{"formula": "LaSi2TaO8", "sg": "I-4", "case": "Si(i)[0] defect, 24-site supercell", "xc": "PBEsol", "net spin moment of the cell [μB]": 0.000, "largest spin moment on one atom [μB]": 0.452}
{"formula": "β-GaSe", "sg": "P63/mmc", "case": "Be substituting for Ga, 1 in 16", "xc": "r2SCAN+D3(BJ)", "remark": "doubtful", "net spin moment of the cell [μB]": 0.222, "largest spin moment on one atom [μB]": 0.021}
{"formula": "FrAuCl3", "sg": "I4/mmm", "case": "Te(Cl) defect (site 1 of 2), 1/24 substitution", "xc": "HSE06", "net spin moment of the cell [μB]": 1}
{"formula": "Sr3MoO6", "sg": "R-3", "case": "K(Sr) defect, 1/12 substitution", "xc": "r2SCAN", "remark": "doubtful: the cell isn't fully relaxed", "net spin moment of the cell [μB]": 1, "largest spin moment on one atom [μB]": 0.511}
{"formula": "Mg8PSe7", "sg": "Cm", "case": "far pair", "xc": "SCAN+rVV10", "net spin moment of the cell [μB]": 2, "largest spin moment on one atom [μB]": 0.327}
{"formula": "TiS2I2", "case": "Cl(S) defect (site 1 of 2) in a sheet, 1/12 substitution", "xc": "r2SCAN", "net spin moment of the cell [μB]": 1, "largest spin moment on one atom [μB]": 0.347}
{"formula": "C15 PuAl2", "case": "V(Pu)[0] defect, 24-site supercell", "xc": "AM05", "net spin moment of the cell [μB]": 5.979, "largest spin moment on one atom [μB]": 5.035}
{"formula": "Ta2NbVO10", "sg": "Amm2", "case": "v(O)[0] defect (site 4 of 6), 28-site supercell", "xc": "TASK", "net spin moment of the cell [μB]": 1.994, "largest spin moment on one atom [μB]": 1.031}
{"formula": "Hf2PtS3Se3", "case": "Bi(Se) defect (site 1 of 3) in a sheet, 1/9 substitution", "xc": "LDA", "remark": "doubtful", "net spin moment of the cell [μB]": 0.332, "largest spin moment on one atom [μB]": 0.125}
{"formula": "TiHf2NbO8", "sg": "Cmmm", "case": "V(O)[0] defect (next to 2 Hf and 1 Ti), 24-site supercell", "xc": "r2SCAN", "net spin moment of the cell [μB]": 2, "largest spin moment on one atom [μB]": 0.676}
{"formula": "InGaBP3", "sg": "Cm", "case": "H(i)[0] defect, 36-site supercell", "xc": "vdW-DF2", "net spin moment of the cell [μB]": 0.996, "largest spin moment on one atom [μB]": 0.306}
{"formula": "SrCuBiS3", "sg": "Cmcm", "case": "V(Bi)[0] defect, 36-site supercell", "xc": "PBEsol", "remark": "doubtful: the moment doesn't fit the electron count, so bands are partly filled on this k-mesh", "net spin moment of the cell [μB]": 0.773, "largest spin moment on one atom [μB]": 0.058}
{"formula": "RaB2PbO6", "sg": "R-3", "case": "H(i)[0] defect, 40-site supercell", "xc": "r2SCAN+rVV10", "net spin moment of the cell [μB]": 1, "largest spin moment on one atom [μB]": 0.707}
{"formula": "YAlGe2O7", "sg": "C2", "case": "V(Ge)[0] defect, 33-site supercell", "xc": "PBEsol+SOC", "net spin moment of the cell [μB]": 3.995, "largest spin moment on one atom [μB]": 1.103, "largest orbital moment on one atom, in size [μB]": 0.006}
{"formula": "RbK4CuO2Se", "sg": "P4/mmm", "case": "V(Cu)[0] defect, 36-site supercell", "xc": "LDA+U", "net spin moment of the cell [μB]": 1, "largest spin moment on one atom [μB]": 0.382}
{"formula": "strontium orthostannate", "sg": "P42/ncm", "case": "Ga(Sn) defect, 1/4 substitution", "xc": "r2SCAN+rVV10", "net spin moment of the cell [μB]": 1, "largest spin moment on one atom [μB]": 0.246}